Calculated properties

r2SCAN predicts that CdIn₂SeS₃ [P1] has a mean interatomic distance between sulfur and its 3 nearest neighbouring atoms of 2.507 Å.
r²SCAN+rVV10 gives WSSe [Pm] a mean interatomic distance between sulfur and its 3 nearest neighbouring atoms of 2.414 Å.
rev-vdW-DF2 gives ordered SnSe₀.₆₂₅S₀.₃₇₅ [Cm] a mean interatomic distance between sulfur and its 3 nearest neighbouring atoms of 2.688 Å and a mean interatomic distance between selenium and its 3 nearest neighbouring atoms of 2.811 Å.
r2SCAN gives ordered CsYHgSe₂.₅S₀.₅ [Amm2] a mean interatomic distance between sulfur and its 3 nearest neighbouring atoms of 2.731 Å.
PBEsol gives BaSO₃ [P2₁/m] a mean interatomic distance between sulfur and its 3 nearest neighbouring atoms of 1.542 Å.
r2SCAN predicts that Pb₆TeS₂Se₃ [Cm] has a mean interatomic distance between sulfur and its 3 nearest neighbouring atoms of 2.855 Å and a mean interatomic distance between tellurium and its 3 nearest neighbouring atoms of 3.099 Å.
r2SCAN predicts that CdIn₂Se₃S [P1] has a mean interatomic distance between sulfur and its 3 nearest neighbouring atoms of 2.515 Å.
PBE gives Ca₄Zr₄S₁₁O [P1] a mean interatomic distance between sulfur and its 3 nearest neighbouring atoms of 2.662 Å.